DFT results

SrCa3Ru4P4 (space group I4mm) was studied in PET-OMat-S (machine-learned potential) (remark: doubtful: the cell and its end members may not have kept one structure), where its enthalpy of mixing ΔH_mix from the P4/nmm end members SrRuP and CaRuP equals -6.551 meV/atom.